## bare Cu(111) surface relative to amorphous InGaZnO4 with 6.9 OH nm⁻², initial uptake of (cyclopentadienyl)tris(dimethylamido)hafnium with no inhibitor, precursor pressure of 10 Pa
transition-state theory on r2SCAN+rVV10 (no better than guessing on published processes) results
remark: this method missed its lab check on sticking probabilities; first steps on ideal surfaces, not a film's selectivity; one patch of a glass that a learned potential made; the slab has a lower form; this approach missed its lab check on selectivity; uptake on Cu(111) may be too high; uptake on InGaZnO4 may be too high
log10 of the uptake rate on Cu(111) over that on InGaZnO4 (150 °C): 0.0
log10 of the uptake rate on Cu(111) over that on InGaZnO4 (250 °C): -0.1
log10 of the uptake rate on Cu(111) over that on InGaZnO4 (350 °C): -0.8